crystal, symmetry, system, method, work function [eV]
Pt7Rh3(1 0 0), #12, 6.9-Å-thick slab, PBEsol, 4.84